Computed values

[r2SCAN+rVV10] (10-10) face of α-quartz SiO2 carrying 7.6 vicinal silanol groups per nm², etch step (*O)3SiF + HF(g) → (*O)2SiF2 + *OH (HF breaking the Si-O back bond), 1.31 nm² cell: zero-point correction to the activation barrier (from the adsorbed state) = -0.07 eV, zero-point correction to the transition-state energy (relative to the separated reactants) = 0.02 eV, zero-point correction to the adsorption energy before reaction = 0.09 eV, zero-point correction to the reaction energy (from the separated reactants to the product) = 0.10 eV